## N(CH3)3(ads) → CH3N(CH2)CH3(ads) + H(ads) on Al/Cu-terminated η2-CuAl(001) in the b < c < a axis setting
harmonic transition-state theory on rev-vdW-DF2 results
remark: this method missed its lab check on barriers
log10 of the forward rate constant in s⁻¹ (200 °C): -1.7
log10 of the forward rate constant in s⁻¹ (300 °C): 0.8
log10 of the forward rate constant in s⁻¹ (400 °C): 2.5
log10 of the backward rate constant in s⁻¹ (300 °C, per site at unit coverages): -0.3
log10 of the reaction probability per collision from the gas (300 °C): -6.0

## F diffusion along the Σ11 (332)[1-10] symmetric tilt grain boundary in bcc Mo
DFT-PBEsol results
remark: the same calculation in r2SCAN missed its lab check
energy of the substitutional F above the most stable state of F there: 0.96 eV
energy of the interstitial F above the most stable state of F there: 0.00 eV

## rutile GeO2 (P42/mnm) with Zr on 2.08% of the Ge sites (7.5×10²⁰ cm⁻³), periodic array of neutral dopants, at the undoped r2SCAN lattice, no spin-orbit coupling
DFT (r2SCAN) results
remark: not checked against measurements
shift of the valence band edge on doping (aligned at the host's cores): -0.004 eV
spectral weight kept by the valence band edge: 99 %
share of the valence band edge on Zr: 0.0 %
shift of the conduction band edge on doping (aligned at the host's cores): 0.113 eV
spectral weight kept by the conduction band edge: 96 %
share of the conduction band edge on Zr: 0.2 %

## an O vacancy with added F near the interface of SiO2 on the polar faces of 4H-SiC, 2.6 Å into the amorphous SiO2 from interface 1, the Si face, (0001), of 4H-SiC against SiO2
DFT (r2SCAN) results
remark: one site in one model; shallow levels aren't counted; the passivant doesn't stay bonded at the defect; a nearby site is lower; a lower state of another sort isn't counted
stable charge with the Fermi level at the VBM of 4H-SiC: 1 e
stable charge with the Fermi level at the CBM of 4H-SiC: -1 e

## unmodified rhodium (111), ordered monolayer of the thiol C11H25NS (R-SH → RS* + ½ H2, R = 11-aminoundecyl), packing density 4.6 molecules/nm², 2 per supercell
optB88-vdW on rev-vdW-DF2 geometries results
remark: not checked against measurements; noisy by about 0.05 eV
work function of the uncoated surface: 5.47 eV

## MoS2, sulfur recoil atom, 2H, 3-fold Mo-coordinated PKA, 150 atoms, T = 0 K, r2SCAN+rVV10 lattice constants, PKA direction [-1 0.24 0.76 0.03] at 38° to a bond, impact parameter 0.9 Å on the S atom 3.0 Å ahead, one run, E_PKA = 18.8 eV
PBEsol on r2SCAN geometries results
remark: not checked against measurements
energy stored in the relaxed damage: 5.56 eV

## tin-doped c-BN (F-43m) (Sn on 6.25% of B sites, 5.3×10²¹ Sn atoms per cm³), without spin-orbit coupling, periodic arrangement of neutral dopant atoms, undoped bulk r2SCAN cell dimensions
TASK on r2SCAN geometries results
remark: not checked against measurements
Fermi level above the conduction band edge (undoped host with as many electrons in jellium): 1.211 eV

## (CH3)2NNH2* on Pt(111)
detailed balance with unit sticking on rev-vdW-DF2 results
remark: this method missed its lab check on binding energies
log10 of the desorption rate constant in s⁻¹ (200 °C): -0.4
log10 of the desorption rate constant in s⁻¹ (300 °C): 2.6
log10 of the desorption rate constant in s⁻¹ (400 °C): 4.7

## a-InGaO (In:Ga = 1:1), In atom (bonded to 6 O; 3.73 Å from the defect) at an O vacancy holding one H (charge -1; as H on metal; the missing O was bonded to 3 In and 1 Ga; nearest metals Ga at 1.9 Å, In at 2.4 Å, In at 2.6 Å, In at 2.7 Å and In at 3.1 Å)
HSE06 on r2SCAN geometries results
remark: such values missed their lab check, which had only other elements; a learned potential made the glass; it may ionize in a larger cell; metals trap two of the electrons, and in HSE06 such forms are almost never as stable as charge +1; includes a lasting rearrangement of the glass
quadrupole coupling C_Q of ¹¹⁵In: 244 MHz

## aqueous Si–N bond breaking in Si(NHSiH3)F2–NHSiH3 (model cluster for silicon nitride) by the HO2⁻ ion without breaking its O–O bond, associative attack at 1 molar etchant, with 3 more water molecules included explicitly
ωB97M-V/SMD//B3LYP-D4 results
remark: this method missed its lab check; in ωB97M-V/SMD it lies below a neighboring minimum, so is no barrier from that side
Gibbs energy of the second transition state relative to the separated reactants (H transfer, 25 °C): 2.1 kJ/mol

## fluorinated monoclinic HfO2(001), with 7.6 bridging F per nm², N atom (bonded to 2 C and Hf) of intact adsorbed HfCp(NMe2)3, coverage 0.95 per nm²
HSE06 ΔSCF on r2SCAN+rVV10 geometries results
remark: its lab check passed, but had no case like this; one of several forms of this termination; the surface is metastable, as it has a lower form
core-level N 1s binding energy (from the vacuum level of the adsorbate-free surface, calibrated to one measured line): 403.45 eV

## hydroxylated wurtzite ZnO(0001), with 5.6 bridging OH per nm², surface Zn atom (bonded to 3 O, and to N of the adsorbate; 1.4 Å below the adsorbate-free surface's top heavy atom; one of 2 alike) beside intact adsorbed N2H4, coverage 0.92 per nm²
r2SCAN on r2SCAN+rVV10 geometries results
remark: the slab has an unscreened polarization field; a bond of the surface opens
Bader charge of Zn (ground state): 1.25 e
Bader charge of Zn (with the core hole, counting its charge): 1.83 e

## gaseous GaMe3(thf)⁺, doublet, cation of: trimethyl(tetrahydrofuran)gallium
ωB97X-D3(BJ) results
largest C-Ga-O angle: 105 degrees

## the reaction CH3CH(CH3)OH* → CH3CH(CH3)O* + H* on Ru(0001) precovered with 1.3 hfac per nm², 1.59 nm² cell, hfac: hexafluoroacetylacetonate
rev-vdW-DF2 results
remark: this method missed its lab check on clean surfaces' barriers; the barrier may be too high, as the path starts above the reactants' lowest state; the clean surface's cell may differ in width
energy of the transition state less that on the clean surface, both relative to the gas: -0.14 eV

## InGaZnO4 with an amorphous structure, O atom (bonded to 3 In; 3.06 Å from the defect) at interstitial H (charge -1; as H on metal; nearest metals In at 1.8 Å, In at 2.2 Å, Zn at 2.4 Å, Ga at 3.1 Å and Ga at 3.3 Å)
HSE06 on r2SCAN geometries results
remark: such values missed their lab check; a learned potential made the glass; usually not the lowest form at this charge; includes a lasting rearrangement of the glass
quadrupole coupling C_Q of ¹⁷O: 5.16 MHz

## the product complex of the gas-phase silylation Ru(acac)2(CO)2 + SiH2Cl2 → Ru(SiHCl2)(acac)(CO)2 + Hacac, singlet; Hacac: acetylacetone (enol), acac: acetylacetonate
PBE0-D3(BJ)//ωB97X-D3(BJ) results
remark: not checked against measurements
enthalpy at 298 K relative to the separated reactants: -86.6 kJ/mol